[r2SCAN meta-GGA] Ni₂EuP₂ in I4/mmm: L* value = 74, a* coordinate in CIELAB color space = -1, colour coordinate b* = 3, C* value in CIELAB color space = 3
[r2SCAN meta-GGA] AlAuMgSc in F4̄3m: L* value = 70, a* coordinate in CIELAB color space = 12, colour coordinate b* = -3, C* value in CIELAB color space = 13
[r2SCAN meta-GGA] AuRu₂Y₅ in I4/mcm: L* value = 81, a* coordinate in CIELAB color space = 0.00, colour coordinate b* = 3, C* value in CIELAB color space = 3
[r2SCAN+rVV10] Cu₃SbTe₄ in I4̄2m: L* value = 69, a* coordinate in CIELAB color space = 1, colour coordinate b* = 4, C* value in CIELAB color space = 5
[r2SCAN meta-GGA] Y3Mg7 in C2/m: L* value = 81, a* coordinate in CIELAB color space = 2, colour coordinate b* = 0.00, C* value in CIELAB color space = 2
[r2SCAN meta-GGA] MnCuGa in P63/mmc: L* value = 77, a* coordinate in CIELAB color space = 1, colour coordinate b* = 0.00, C* value in CIELAB color space = 1
[r2SCAN meta-GGA] Sc4PdPt3 in P4/mmm: L* value = 76, a* coordinate in CIELAB color space = -5, colour coordinate b* = 40, C* value in CIELAB color space = 40
[r2SCAN meta-GGA] Sc3TiPt4 in I4/mmm: L* value = 78, a* coordinate in CIELAB color space = 6, colour coordinate b* = 42, C* value in CIELAB color space = 42
[r2SCAN meta-GGA] ZnNi₃ in Pmmn: L* value = 85, a* coordinate in CIELAB color space = 0.00, colour coordinate b* = 5, C* value in CIELAB color space = 5
[r2SCAN meta-GGA] Pd₂RhSc₃ in P4/mmm: L* value = 72, a* coordinate in CIELAB color space = 2, colour coordinate b* = 23, C* value in CIELAB color space = 23
[r2SCAN meta-GGA] CaBaSi₄ in Pbam: L* value = 73, a* coordinate in CIELAB color space = -3, colour coordinate b* = 5, C* value in CIELAB color space = 6
[r2SCAN meta-GGA] Pd₂Ni₃Ta in Cmmm: L* value = 82, a* coordinate in CIELAB color space = 1, colour coordinate b* = -1, C* value in CIELAB color space = 1
[r2SCAN meta-GGA] Ba8PdAu4 in R-3m: L* value = 81, a* coordinate in CIELAB color space = -7, colour coordinate b* = 14, C* value in CIELAB color space = 16
[r2SCAN meta-GGA] Mg2Ag5Au5 in C2/m: L* value = 91, a* coordinate in CIELAB color space = 1, colour coordinate b* = 16, C* value in CIELAB color space = 16
[r2SCAN meta-GGA] Sc₂Ca₂Ge₂O in I4/mmm: L* value = 68, a* coordinate in CIELAB color space = 5, colour coordinate b* = -7, C* value in CIELAB color space = 8
[r2SCAN meta-GGA] NiHoSi₂ in Cmcm: L* value = 75, a* coordinate in CIELAB color space = -1, colour coordinate b* = 3, C* value in CIELAB color space = 3
[r2SCAN meta-GGA] Rh₂PtZnO₆ in Cmmm: L* value = 60, a* coordinate in CIELAB color space = -3, colour coordinate b* = -6, C* value in CIELAB color space = 7
[r2SCAN meta-GGA] RuNbLaGe₂ in I4̄m2: L* value = 74, a* coordinate in CIELAB color space = 4, colour coordinate b* = -3, C* value in CIELAB color space = 5
[r2SCAN meta-GGA] Zn₃BaF₉ in P6/mmm: L* value = 14, a* coordinate in CIELAB color space = 0.00, colour coordinate b* = -4, C* value in CIELAB color space = 4
[r2SCAN meta-GGA] PtThH in P2₁/m: L* value = 72, a* coordinate in CIELAB color space = -1, colour coordinate b* = -1, C* value in CIELAB color space = 2
[r2SCAN meta-GGA] Sn₄Cu₄Pr₃ in Immm: L* value = 75, a* coordinate in CIELAB color space = -1, colour coordinate b* = -1, C* value in CIELAB color space = 1
[r2SCAN meta-GGA] Zn₂Pd₈Ti in Immm: L* value = 83, a* coordinate in CIELAB color space = 1, colour coordinate b* = -2, C* value in CIELAB color space = 2
[r2SCAN+U] SnFeSr₄O₈ in P4/mmm: L* value = 44, a* coordinate in CIELAB color space = 1, colour coordinate b* = -7, C* value in CIELAB color space = 7
[r2SCAN meta-GGA] Au₂MnMg in P4/mmm: L* value = 88, a* coordinate in CIELAB color space = -4, colour coordinate b* = 6, C* value in CIELAB color space = 7